First-principles data

ZnF2 (Fm-3m), at 2.5 GPa / PBE+D3 (remark: doubtful: it includes the strain energy of another functional's geometry) / enthalpy relative to the rutile structure 107.0 meV/atom